Q: What does AM05 give for Sn replacing Sb (site 1 of 3) in Ca$_{2}$TiPd$_{3}$Sb$_{4}$ in No. 21 (1 out of 12) (remark: doubtful: it includes the strain energy of another functional's geometry)?
A: The substitution energy E$_{sub}$ is -0.19 eV.

Q: What does DFT (PBEsol) give for I substituting for Se (next to 2 Ca and 4 La) in CaLa3Se4 in Cmmm (1 in 16)?
A: The substitution energy E$_{sub}$ is 1.65 eV.

Q: What does r2SCAN+SOC give for Nb replacing U in UReB$_{4}$ in No. 65 (1 out of 4) (remark: doubtful: it includes the strain energy of another functional's geometry)?
A: The substitution energy E$_{sub}$ is 1.76 eV.

Q: What does PET-MAD-S 1.6 (machine-learned potential) give for Ag replacing W in ReO3-type WO$_{3}$ (1 out of 8)?
A: The substitution energy E$_{sub}$ is 14.07 eV.

Task: estimate the SCAN+rVV10 result for Ga substituting for Mo in scheelite-type SrMoO4 in I41/a (1 in 4) (remark: doubtful: it includes the strain energy of another functional's geometry).
Answer: substitution energy E$_{sub}$ 8.25 eV

Task: estimate the HSE06 hybrid DFT result for Sb replacing Hg in HgZn$_{4}$SeTe$_{4}$ in No. 160 (1 out of 4).
Answer: substitution energy E$_{sub}$ 2.06 eV

Q: What does r2SCAN meta-GGA give for Ge replacing In in InAsS in No. 11 (1 out of 8) (remark: doubtful: it relaxed to a cell whose proportions differ from the given one's by over 8%)?
A: The substitution energy E$_{sub}$ is 1.27 eV.

Q: What does vdW-DF-cx give for Sn replacing Al (site 3 of 4) in Al$_{4}$Hf$_{2}$ZrC$_{6}$ in No. 160 (1 out of 16) (remark: doubtful: it includes the strain energy of another functional's geometry)?
A: The substitution energy E$_{sub}$ is 1.95 eV.